Compound, Space group, Theory, "E_onset (direct absorption, α = 1/μm) [eV]", Calculated onset energy in excess of the band gap E_g [eV], "E_onset (direct absorption, α = 10/μm) [eV]", Absorption coefficient at 589 nm from direct transitions [per μm], Photovoltaic efficiency limit of a 0.5 μm film from direct optical transitions [%]
K3LiSe2, Ibam, r2SCAN+rVV10 shifted to the HSE06 gap, 3.04, 0.08, 3.77, 0.00, 4.2